Calculated properties

(2×1) phase of H-covered Ge(001), reaction Ga(CH3)3(g) + H* → Ga(CH3)2* + CH4(g) (exchange with a surface group; the two bonds swap partners) at a surface Ge atom, periodic surface cell, 2.56 nm² by ωB97M-V//r²SCAN+rVV10 (remark: not checked against measurements) => E_ads before reaction (negative = bound) -0.49 eV, E(separated products) − E(separated reactants) -1.08 eV, reaction energy ΔE, separated reactants → adsorbed products (before desorption) -1.30 eV, energy needed to release the adsorbed product into the gas phase 0.22 eV
amorphous 5:1:3 indium-gallium-zinc oxide, O atom (neighbours In at 2.05 Å (which has 5 O), Zn at 2.05 Å (4 O), Zn at 2.06 Å (4 O), In at 2.16 Å (5 O); 2.5 Å from the defect) at an O vacancy (charge +2; the missing O was bonded to 2 In and 2 Zn; nearest metals In at 2.3 Å, In at 2.5 Å, Zn at 2.5 Å, Zn at 2.7 Å and Zn at 2.8 Å) by LAK with a full core hole on r²SCAN geometries (remark: such values missed their lab check; a learned potential made the glass; includes a lasting rearrangement of the glass) => O K-edge NEXAFS onset shift referenced to the same atom without the defect 0.41 eV, O K-edge absorption centroid shift relative to the same atom without the defect -0.27 eV
gallium zinc oxide (amorphous, 1 Ga per 1 Zn), O atom (bonded to 1 Ga and 3 Zn; 3.33 Å from the defect) at an O vacancy (charge 0; the missing O was bonded to 2 Ga and 1 Zn; nearest metals Ga at 1.4 Å, Zn at 1.9 Å, Ga at 2.0 Å, Ga at 3.3 Å and Ga at 3.4 Å) by HSE06 on r²SCAN geometries (remark: such values missed their lab check; a learned potential made the glass) => C_Q (e²qQ/h) of ¹⁷O -3.76 MHz
gaseous InMe2, name: dimethylindium by binary-encounter-Bethe (BEB) theory on G0W0 levels//ωB97X-D3(BJ) (remark: this method missed its lab check) => peak total electron-impact ionisation cross-section 11.7 Å²
gaseous Ti2(iPr-amd)2Cl6 in the saturated vapor over solid Ti2(iPr-amd)2Cl6, P21/c molecular crystal with 2 formula units in the primitive unit cell by rev-vdW-DF2 (remark: this method missed its lab check on differences between like compounds; melting and decomposition are ignored; this method overstates metal-organics' vapor pressures, on average over tenfold; this functional's sublimation energies depend on the pseudopotentials) => molar fraction at a saturation vapour pressure of 1 Torr 1.3e-09
hydroxylated α-cristobalite SiO₂(101) (single silanols, 4.9 OH/nm²), reaction O-GaMe2* + AcOH → O-GaMe(OAc)* + CH4 (co-reactant's ligand exchange; following O-H* + GaMe3 → O-GaMe2* + CH4; the grafted Ga is bonded to one O and one OH of the surface), slab area 1.63 nm² per cell by HSE06-D3(BJ)//r²SCAN+rVV10 => slab ε_LUMO referenced to the vacuum level (after the step, any evolved gas removed) -1.04 eV
adsorbate-free Pt(111), C atom (in C12H9Co2O6; bonded to 2 C, and to 2 Pt of the surface) of reacted dicobalt hexacarbonyl tert-butylacetylene (split into C12H9Co2O6 (on Pt) and H (on Pt)), areal coverage of 0.94 per square nanometer by RPBE ΔSCF on r²SCAN+rVV10 geometries (remark: not checked against measurements; other products may be lower) => core-level C 1s binding-energy shift (relative to C bonded to 2 C and 2 Co in gaseous CCTBA, after adding the adsorbate-free surface's work function) -0.76 eV
amorphous Ga-Zn oxide (Ga:Zn = 5:1), Ga atom (bonded to 5 O; to 4 O without the defect; 3.79 Å from the defect) at interstitial H (charge -1; as H on metal; nearest metals Ga at 1.6 Å, Ga at 2.6 Å, Ga at 2.7 Å, Ga at 2.8 Å and Zn at 2.9 Å) by r²SCAN (remark: not checked against measurements; a learned potential made the glass; usually not the lowest form at this charge; without the cell's charged background, about 0.2 eV higher per unit of positive charge; with the core hole its sign may differ) => Ga 1s binding energy shift in the initial-state approximation, relative to the Ga mean in the pristine film -0.14 eV, initial-state Ga 1s core-level shift (CLS) from the same atom's binding energy in the pristine structure -0.15 eV
hydroxylated β-Ga₂O₃(010) with 5.8 terminal and 5.8 bridging OH/nm², reaction O-H* + SnMe(NMe2)3 → O-SnMe(NMe2)2* + HNMe2 (first ligand exchange), periodic surface cell, 1.37 nm² by RPBE//r²SCAN+rVV10 (remark: r2SCAN+rVV10 missed its lab check on barriers; a barrierless path may exist; the path ends above the lowest product, and the step's own rise may be far lower) => Ea,overall incl. desorption (largest energy increase from any state to a later one) 1.57 eV
zinc-blende GaP in F-43m, Cd on Ga's site next to Si on Ga's site, charge 0, Cs symmetry, local vibrational mode: the highest of 3, mainly a stretch of P-Si by PBEsol at r²SCAN's lattice => harmonic vibrational frequency (64-site supercell, single k-point) 464 cm^-1
gaseous ZrCl3(OPh), name: trichloro(phenoxo)zirconium by G0W0@ωB97X-D3(BJ)//ωB97X-D3(BJ) (remark: not checked against measurements) => ionization energy of occupied level 13, counted from the highest, degenerate levels grouped 14.7 eV, ionization energy of occupied level 14, counted from the highest, degenerate levels grouped 15.0 eV, ionization energy of occupied level 15, counted from the highest, degenerate levels grouped 15.4 eV, ionization energy of occupied level 16, counted from the highest, degenerate levels grouped 16.1 eV, ionization energy of occupied level 17, counted from the highest, degenerate levels grouped 16.7 eV, ionization energy of occupied level 18, counted from the highest, degenerate levels grouped 17.9 eV
T-phase (P42/nmc) HfO₂ (110) film with 6 layers of metal ions and vacuum on both sides, NH₃ adsorbed on both surfaces at 1 per 26 Å² each, indexed to lattice parameters 3.6, 3.6 and 5.2 Å by one-shot HSE06 on r²SCAN+rVV10 orbitals and geometries (remark: not checked against measurements; it may have no barrier to the lower form; sensitive to the arrangement of H; only metastable; the k-mesh can miss a band edge) => electron affinity from the bulk CBM, averaged over both surfaces 1.11 eV
the reaction Cu(iPr-amd)* → Cu* + iPr-amd* on Al-terminated θ-CuAl2(001) precovered with 5.5 C2H5 per nm², 1.83 nm² cell, iPr-amd: N,N'-diisopropylacetamidinate by optB88-vdW//rev-vdW-DF2 (remark: the same calculation in rev-vdW-DF2 missed its lab check on clean surfaces' barriers; the surface itself rearranges; the layer rearranges into a higher form than its reference, and a lower one may exist) => saddle-point energy with respect to the gaseous reactant -1.38 eV, transition-state destabilization relative to the clean surface, both energies referenced to the gas (positive = less stable) 2.48 eV
gaseous ScH(NMe2)2, name: bis(dimethylamido)hydridoscandium by ωB97M-V without VV10//ωB97X-D3(BJ) => net dipole moment 1.87 D
vapor-phase conversion of CrO₂Cl₂ and SiH₂Cl₂ into CrH(O)₂Cl and SiHCl₃ by exchange of ligands by ωB97X-D3(BJ) (remark: a species has a lower, rearranged form) => ΔS of reaction at 1 bar and 298 K 6.5 J/(mol K), ΔZPE of reaction -2.4 kJ/mol
amorphous In-Ga-Zn oxide (In:Ga:Zn = 10:1:1), O atom (bonded to 3 In; to 3 In and 1 Zn without the defect; 2.98 Å from the defect) at an O vacancy (charge +2; the missing O was bonded to 2 In and 1 Zn; nearest metals Zn at 1.9 Å, In at 2.2 Å, In at 2.3 Å, In at 3.2 Å and In at 3.5 Å) by r²SCAN (remark: not checked against measurements; a learned potential made the glass; without the cell's charged background, about 0.2 eV higher per unit of positive charge; with the core hole its sign may differ) => O 1s binding energy shift in the initial-state approximation, relative to the O mean in the pristine film 0.44 eV, initial-state O 1s core-level shift (CLS) from the same atom's binding energy in the pristine structure 0.13 eV